First-principles data

At the r²SCAN level, orthorhombic Ru<sub>5</sub>MnSc<sub>6</sub> (Immm) shows a largest atomic magnetic moment of 3.89 μ_B, a saturation magnetisation μ_0M_s of 0.00 T, a Fermi-level spin polarization magnitude of 0.00 % and a min(E<sub>non</sub>-FM) − E<sub>FM</sub> of -39 meV per magnetic atom. At the r²SCAN level, monoclinic Co<sub>6</sub>Ra<sub>7</sub>O<sub>19</sub> (C2/m) shows a formation energy per atom of -1.97 eV/atom.